KCoCl₃, (101̄0)-oriented film, ~12 Å thick, indexed on the ordered crystal's axes, outermost K replaced by Rb | PBEsol | mean distance to the nearest neighbour 2.561 Å | height between the outermost atoms 9.647 Å | distance from a replaced site to the nearest atom of the rest of the film 3.216 Å
CoCuAl (P2₁/m, #11) | PBEsol | bulk modulus 157 GPa
D022 Pd₃In, Tl at the In position (Tl_In), 1-in-8 replacement | HSE06 | substitution energy 0.97 eV
CrIr₂Rh (P4/mmm, #123), neutral Rh vacancy defect (Vac_Rh), supercell size: 32 atoms | r2SCAN (remark: doubtful) | net spin moment of the cell 12.82 μB
A15 Cr₃Ge, Pb at the Cr position (Pb_Cr), 1-in-24 replacement | N12 (remark: doubtful: it includes the strain energy of another functional's geometry) | substitution energy 5.09 eV
GaAl₂PAs₂ (Immm, #71), (001) slab, t_film = 22.7 Å | r2SCAN+D3(BJ) (remark: doubtful: it includes the strain energy of another functional's geometry) | surface energy 0.92 J/m²
SrNi₂Al₉ (P6/mmm, #191), neutral Al vacancy defect (Vac_Al) (2-fold site), pure-element reservoirs, 24-atom supercell | HSE06 (remark: doubtful: it includes the strain energy of another functional's geometry) | formation energy 0.82 eV
Sc2AuAl3 (R-3m), Pd substituting for Au, 1 in 8 | PBEsol | density of states within about 0.4 eV of the Fermi level 0.718 states/eV per atom